DFT results

r2SCAN+D3(BJ) predicts that C22H14N2O2S (C2/c, monoclinic) (remark: doubtful) has an average electron effective mass of 3.76 mₑ.
PBEsol predicts that Sc2TaNbO8 (Pnc2, orthorhombic) (+1.2% biaxial strain in the (001) plane) has an average electron effective mass of 1.67 mₑ.
AK13 gives InSiTe3 (C2/m) an average electron effective mass of 0.70 mₑ.
r2SCAN+D3(BJ)-ATM predicts that C24H20Si (P-42_1c, tetragonal) (-0.5% biaxial strain in the (110) plane) has an average electron effective mass of 1.84 mₑ.